rev-vdW-DF2 run on Ir(CH2CHCH2)2(CH2CCH2)* on CH3C-precovered Ir(111), 5.0 CH3C nm⁻², 1.61 nm² cell finished: shortest bond from adsorbate Ir to surface Ir = 2.59 angstrom, smallest bond length between C of the adsorbate and Ir of the surface = 2.12 angstrom, longest intra-adsorbate Ir-C bond length = 2.17 angstrom, longest C-C bond length in the adsorbate = 1.50 angstrom